Calculated properties

With G₀W₀@r2SCAN, we obtain for monoclinic Na2Se2O7 [C2/c, No. 15] a smallest vertical quasi-particle gap at the G₀W₀ level with an r²SCAN reference of 7.18 eV and a difference between the direct and fundamental band gaps (G0W0 from r2SCAN) of 0.00 eV.
With r2SCAN+rVV10, we obtain for monoclinic bismuth chromium sulfide Bi2CrS4 [P2_1/m, No. 11] (remark: the magnetic order is undecided) a net magnetization of 0.4 Bohr magnetons per atom.
With r2SCAN+rVV10, we obtain for monoclinic VSbF8 [C2, No. 5] an E_f of -2.8 eV atom⁻¹.
Calculations on trigonal manganese hafnium selenide Mn2HfSe4 [P-3m1, No. 164] with r2SCAN+rVV10 yield a volumetric mass density of 5.82 g/cm3, an energy above the lowest-energy combination of other phases of 93 meV atom⁻¹ and a cohesion energy of 4.59 eV atom⁻¹.
Calculations on trigonal copper niobium telluride Cu3NbTe4 [P3m1, No. 156] with DFT-HSE06 yield a calculated band gap Eg of 0.0 eV.
Calculations on cubic manganese cobalt silicide Mn9Co16Si7 [Fm-3m, No. 225] with DFT-r2SCAN yield a net magnetization of 1.3 Bohr magnetons per atom.
With r2SCAN+rVV10, we obtain for YReNSeF2 [P-1] a volume of 16 A^3/atom.
With DFT-r2SCAN, we obtain for defect chalcopyrite HgGa2Se4 [I-4, No. 82] a high-frequency dielectric constant ε∞ (r2SCAN) of 7.60.
With r2SCAN+rVV10, we obtain for Mg3AgSb3 [P3m1] an E_f of -0.3 eV atom⁻¹.
Calculations on monoclinic potassium thallium scandium sulfide K3TlSc2S6 [C2/m, No. 12] with DFT-HSE06 yield a volume of 24 A^3/atom.
With DFT-r2SCAN, we obtain for triclinic B29P [P1, No. 1] (non-spin-polarized) a volume of 8 A^3/atom.
With DFT-r2SCAN, we obtain for Ba3Ir2O9 [P63/mmc] a volumetric mass density of 7.65 g/cm3, an energy above the lowest-energy combination of other phases of -28 meV atom⁻¹ and a cohesion energy of 5.19 eV atom⁻¹.
With DFT-r2SCAN, we obtain for monoclinic RuO(PO4) [C2/c, No. 15] a volume of 12 A^3/atom.
Calculations on orthorhombic platinum iridium bromide PtIrBr7 [Cmmm, No. 65] with r2SCAN+rVV10 yield a volume of 37 A^3/atom.
With DFT-r2SCAN, we obtain for tetragonal Sr2TiGeO6 [I4_1/amd, No. 141] a volumetric mass density of 5.67 g/cm3, an energy above the lowest-energy combination of other phases of 19 meV atom⁻¹ and a cohesion energy of 5.87 eV atom⁻¹.
Calculations on tetragonal iron aluminum germanide Fe2Al2Ge [I4/mmm, No. 139] with DFT-r2SCAN yield a volume of 13 A^3/atom.
With DFT-r2SCAN, we obtain for monoclinic indium niobium tungsten nitride InNbWN4 [Cc, No. 9] a calculated Eg^dir of 0.61 eV.
Calculations on tetragonal Nb-W-Mn compound NbWMn6 [P4/mmm, No. 123] with DFT-r2SCAN (remark: the magnetic order is undecided) yield a net magnetization of 1.2 Bohr magnetons per atom.
With r2SCAN+U+rVV10, we obtain for rhombohedral manganese iron oxide MnFe2O4 [R3m, No. 160] a net magnetization of 0.0 Bohr magnetons per atom. When MnFe2O4 (spinel, Fd-3m) is measured, the saturation moment per atom is 0.714 μB.
Calculations on Ca2La3Ge5 [C2/m] with DFT-r2SCAN yield a volume of 26 A^3/atom.
With DFT-r2SCAN, we obtain for hexagonal iron silicide Fe5Si3 (10-10) [P6_3/mcm, No. 193] a work function φ of 4.9 eV.
Calculations on hexagonal aluminum nitride AlN [P6_3/mmc, No. 194] with DFT-HSE06 yield a calculated band gap Eg of 6.3 eV. In the lab, AlN (wurtzite, P63mc) shows a band gap of 6.02 eV (298 K).
With r2SCAN+rVV10, we obtain for monoclinic indium bismuth antimonide In2BiSb [P2/m, No. 10] a volume of 35 A^3/atom.
Calculations on triclinic chromium indium silicide Cr2InSi [P-1, No. 2] with DFT-r2SCAN yield a maximum magnetic moment on an individual atom of 2.99 μB, a magnetization of 0.00 T and an abs(P(EF)) of 0.00 %.